Task: estimate the HSE result for F1 Na2 S2 V1 in C2/m (P = 4 GPa).
Answer: atomic volume 15.4 Å³ per atom